Calculated properties

| crystal | space group | theory | magnetic moment [μB/atom] |
|---|---|---|---|
| Sr2UN3Br | P-6m2 | DFT-r2SCAN | 0.0 |
| sodium hydroxide | P2₁/c | r²SCAN+rVV10 | 0.0 |
| phase III potassium nitrate | - | r²SCAN+rVV10 | 0.0 |
| LaNiAsO | P4/nmm | DFT-r2SCAN | 0.0 |